First-principles data

At the HSE06 level, Sr<sub>3</sub>In<sub>2</sub>P<sub>4</sub> in C2/c shows a computed VBM–CBM gap of 1.8 eV.

According to rev-vdW-DF2, TlSrCl3 in Cmcm has a density ρ of 4.30 g/cm³ and an energy relative to competing phases of 32 meV per atom.

According to Eliashberg theory (on r²SCAN's linear response, with PBEsol's spin-orbit correction), La<sub>2</sub>PtGa in Amm2 (spin-orbit: if heavy) has a r2SCAN superconducting coherence length in the clean limit, including any spin-orbit correction of 40 nm, a r2SCAN pairing gap variation over the Fermi surface, with spin-orbit correction if any of 43 % and a λ × mean-squared phonon energy of 87.7 meV².

According to PBEsol, SrPt<sub>6</sub>As<sub>2</sub> in Pa-3 (wavelength: 532, thickness: 10) has a plasma energy (minimum over polarisation directions) of 1.75 eV, an E<sub>p</sub>,mid/E<sub>p</sub>,max of the three principal plasma energies of 1, a reflectivity at 532 nm of 52 %, a −ε<sub>1</sub>/ε<sub>2</sub> at 532 nm of 0.01, a lightness in CIE L*a*b* colour space of 78 and a redness (a*) of 0.00.

At the r2SCAN level, Ho<sub>6</sub>NpO<sub>12</sub> in R-3 shows a K<sub>0</sub> of 156 GPa.

At the r²SCAN+rVV10 level, BaMg<sub>2</sub>Sb<sub>2</sub> in P-3m1 shows a κ<sub>ph</sub>,a (300 K, r2SCAN BTE) of 7.66 W/m-K, a κ<sub>lat</sub>,b (300 K, BTE, r2SCAN) of 7.66 W/m-K, a κ<sub>L</sub> along c at 300 K (r2SCAN-BTE) of 6.99 W/m-K, a phonon mean free path at 50% cumulative lattice thermal conductivity at 300 K (BTE, r2SCAN) of 48.7 nm, a r2SCAN-BTE orientationally averaged lattice thermal conductivity at 300 K in the isotopically pure limit of 7.59 W/m-K and a relative weight of four-phonon processes in the scattering of heat-conducting phonons at 300 K (r2SCAN Boltzmann transport) of 12.5 %.

According to r²SCAN+rVV10, AuInTe<sub>2</sub> in Ibam has an exfoliation energy of 21.3 meV Å⁻².

At the r²SCAN+rVV10 level, ZnPtO3 in R-3 shows a ΔE<sub>f</sub> of -1.1 eV per atom.

At the r2SCAN level, a (0001)-oriented Fe<sub>3</sub>Pt surface in P6<sub>3</sub>/mmc shows a surface energy γ of 1.9 J m-2.

According to r²SCAN, from the Fermi surface, Y2ZrN3 in P-3m1 has a directionally averaged Drude plasma energy of 4.71 eV.

According to PBEsol against the same mixture relaxed again, LaCo5Ge3 in Cmcm (compare: mixture) has an E(compound) − E(competing-phase mixture) in PBEsol of 34 meV per atom.

At the Boltzmann equation in r²SCAN level, MgCd<sub>3</sub>Se<sub>4</sub> in P-43m shows a ratio of coherence conductivity κ<sub>c</sub> to total lattice thermal conductivity κ<sub>L</sub> at 300 K (BTE with the r2SCAN functional) of 2.00 %, a ratio of κ<sub>L</sub> in the most conductive direction to that in the least conductive at 300 K (Boltzmann transport, r²SCAN) of 1.00, a 300 K lattice thermal conductivity (LTC) in the lowest-κ direction from r2SCAN Boltzmann transport calculations of 5.31 W/m-K, a r2SCAN BTE mode-averaged phonon linewidth normalized by frequency at 300 K of 1.70 % and a lattice thermal conductivity (κ<sub>xx</sub> + κ<sub>yy</sub> + κ<sub>zz</sub>)/3 at 300 K in r2SCAN of 5.3 W/m-K.

At the r2SCAN level, Bi<sub>5</sub>O<sub>2</sub>S<sub>5</sub> in C2/m shows a root mean square Fermi velocity of 3.49 10⁵ m/s, a plasma frequency along the a axis of 1.44 eV, a b-axis plasma energy ħω_p of 2.05 eV and a c-axis plasma frequency of 1.71 eV.

According to HSE06, CdBeSe<sub>2</sub> in I-42d has a computed VBM–CBM gap of 2.8 eV.

At the r²SCAN+rVV10 level, half-Heusler ScPtSb shows a ΔE<sub>f</sub> of -1.3 eV per atom.

According to r2SCAN, a (103)-oriented CaSn<sub>2</sub>O<sub>4</sub> surface in Imma has a surface energy γ of 0.7 J m-2.

At the HSE06 level, BaSrZr2O6 in I4mm shows a computed VBM–CBM gap of 4.8 eV.

According to r²SCAN+rVV10, PrPS in Pnma has a K<sub>0</sub> of 81 GPa.

At the r²SCAN+U level, LiNbO3-type ZnTiO3 in R3c shows a net magnetization of 0.0 μB per atom.

At the r2SCAN level, a (150)-oriented SrPd<sub>4</sub>As<sub>2</sub> surface in Cmmm shows a surface energy γ of 0.9 J m-2.

According to r²SCAN, from the Fermi surface, CaYAl<sub>4</sub> in F-43m has a directionally averaged Drude plasma energy of 4.33 eV.

According to r²SCAN+rVV10, Sr<sub>3</sub>GeO<sub>5</sub> in I4cm has a density ρ of 5.25 g/cm³, an energy relative to competing phases of 18 meV per atom and an atomisation energy per atom of 5.50 eV per atom.

At the HSE06 level, CuAuS in Cmcm shows a ΔE<sub>f</sub> of -0.2 eV per atom.

At the TASK level, Cu<sub>2</sub>BeGeS<sub>4</sub> in I-4 shows an excess of the minimum direct energy gap over E<sub>g</sub> (DFT, TASK functional) of 0.28 eV.

According to Boltzmann equation in r²SCAN+rVV10, Ba2Mg2Sb3 in C2/m has a ratio of coherence conductivity κ<sub>c</sub> to total lattice thermal conductivity κ<sub>L</sub> at 300 K (BTE with the r2SCAN functional) of 5.08 %, a maximum-to-minimum directional phonon thermal conductivity ratio at 300 K from vdW-corrected r²SCAN of 1.45, a lowest directional κ<sub>L</sub> at 300 K (r2SCAN+vdW) of 2.00 W/m-K, a mean fractional phonon linewidth ⟨Γ/ω⟩ at T = 300 K from vdW-corrected r²SCAN of 1.2 % and a Tr(κ<sub>L</sub>)/3 at 300 K from DFT (r2SCAN) and the Boltzmann transport equation of 2.40 W/m-K.

According to r2SCAN, La<sub>2</sub>Fe<sub>2</sub>Co<sub>15</sub> in R-3m has a volume of 13 A^3/atom.

According to HSE06, YSc3S6 in P21/m has a computed VBM–CBM gap of 1.5 eV.

According to G0W0 with spin-orbit coupling, HgZnSeS in R3m has a computed VBM–CBM gap of 1.2 eV.

According to r2SCAN, a (12-1)-oriented Gd<sub>5</sub>Te<sub>7</sub> surface in P-1 has an electron work function of 3.8 eV.

According to r2SCAN, Sn<sub>3</sub>SiO<sub>8</sub> in P3<sub>2</sub>21 has a net magnetization of 0.0 μB per atom.

According to r2SCAN, EuIr<sub>2</sub>P<sub>2</sub> in P3<sub>2</sub>21 has a K<sub>0</sub> of 150 GPa.

According to r2SCAN, the (123) surface of Y3Au4Ga7 in Immm has an electron work function of 4.0 eV.